crystal	case	method	remark	relative energy (polar Pca2_1 film = 0) [meV per formula unit]
P42/nmc tetragonal HfO₂, Gd on 6.25% of cation sites, compensating O vacancies on 1.56% of O sites	coherent with the (111) plane of the polar phase at +1% biaxial strain, in its own most stable orientation, one SQS supercell (Hf₃₀Gd₂O₆₃)	LDA	the same calculation in r2SCAN+rVV10 missed its lab check; the tetragonal cell is distorted, and is tetragonal only on average	18.6
HfO₂ (polar orthorhombic Pca2₁) doped with Al on 12.5% of the cation sublattice and charge-balanced by vacancies on 3.12% of O sites	coherent with the (111) plane of the polar phase at -2% biaxial strain, in its own most stable orientation, one SQS supercell (Hf₂₈Al₄O₆₂)	PBEsol	not checked against measurements; a more distorted form of the stress-free polar phase is lower	0.0
N-doped tetragonal (P42/nmc) Hf₀.₅Zr₀.₅O₂ with N on 3.12% of anion sites and charge-compensating O vacancies on 1.56% of O sites	coherent with the (111) plane of the polar phase at 0% biaxial strain, in its own most stable orientation, one SQS supercell (Hf₁₆Zr₁₆O₆₁N₂)	r2SCAN	the same calculation in r2SCAN+rVV10 missed its lab check; the tetragonal cell has distorted in this method	31.7
monoclinic (P21/c) HfO2 with Y on 6.25% of the cation sites and compensating vacancies on 1.56% of the O sites	clamped to the polar phase's (111) plane at +2% biaxial strain, in its own lowest orientation, one quasi-random Hf30Y2O63 cell	HSE06 on r2SCAN+rVV10 geometries	not checked against measurements	2.8